Calculated properties

r2SCAN+rVV10 run on monoclinic Rb3TlPa2Se6 (C2/m) finished: magnetic moment = 0.00 μB/atom
DFT-r2SCAN run on monoclinic CoIr (C2/m) finished: magnetic moment = 0.00 μB/atom
r2SCAN+U run on tetragonal LiGaNpCl6 (P4_2nm) finished: magnetic moment = 0.33 μB/atom
r2SCAN+U run on Ca4Ni5Te3O18 (C2/c) finished: magnetic moment = 0.00 μB/atom
r2SCAN+U run on ZnCr2O(PO4)2 (Pnma) finished: magnetic moment = 0.43 μB/atom
DFT-r2SCAN run on hexagonal NpPt3 (P6_3/mmc) finished: magnetic moment = 0.01 μB/atom
DFT-r2SCAN run on orthorhombic Cr3NiB6 (Amm2) finished: magnetic moment = 0.00 μB/atom
DFT-r2SCAN run on hexagonal ScMnSi (P-62m) finished: magnetic moment = 0.00 μB/atom
DFT-r2SCAN run on monoclinic Sr2Ca3Ge4 (P2_1/c) finished: magnetic moment = 0.06 μB/atom
DFT-r2SCAN run on In2AlCrSe6 (C2/c) finished: magnetic moment = 0.00 μB/atom
DFT-r2SCAN run on tetragonal Mn2FeGeN (P4/mmm) finished: magnetic moment = 0.54 μB/atom
DFT-r2SCAN run on orthorhombic Sc5CoRh2 (Pbam) finished: magnetic moment = 0.00 μB/atom
DFT-r2SCAN run on monoclinic Ba2CrUS6 (C2/m) finished: magnetic moment = 0.00 μB/atom
DFT-r2SCAN run on cubic EuBe13 (Fm-3c) finished: magnetic moment = 0.50 μB/atom
r2SCAN+U run on tetragonal lanthanum chromate(V) (I4_1/amd) finished: magnetic moment = 0.00 μB/atom
DFT-r2SCAN run on cubic MgMnAu2 (Fm-3m) finished: magnetic moment = 1.08 μB/atom